{"formula": "monoclinic Ni3Pt3Co2", "sg": "Cm, No. 8", "xc": "r²SCAN", "cell volume per atom [Å3/atom]": 13}